Computed values

We ran HSE06 on Zr substituting for Hf next to an O vacancy defect in baddeleyite-type HfO$_{2}$ (on the O site with 4 Hf neighbours at a mean 2.20 Å, net spin 0 μB at charge 0 and 1 μB at charge -1) (remark: such barriers missed their lab check, and real ones can be far lower) and found that its classical electron capture barrier at charge 0 from the configuration coordinate diagram is 0.01 eV and its Marcus activation energy for electron capture by the defect in charge state 0 is 0.01 eV.

We ran HSE06 on Nb on Si's site in β-Si3N4 (P63/m) (net spin 0 μB at charge -3 and 1 μB at charge -4, in a metastable form at charge -3) (remark: one charge is never the lowest (negative U); an unsure charge correction; such barriers missed their lab check, and real ones can be far lower) and found that its classical electron capture barrier at charge -3 from the configuration coordinate diagram is 0.00 eV and its Marcus activation energy for electron capture by the defect in charge state -3 is 0.00 eV.